K₂H(BH₄) (#44) by HSE06 → theoretical bandgap 4.90 eV
hexagonal WSi₂ (#180) by GW (G₀W₀@HSE06) → theoretical bandgap 0.31 eV [experiment: WSi2 (hexagonal, P6222): band gap 0.4 eV (film, from temperature dependence of resistivity, resistivity versus temperature)]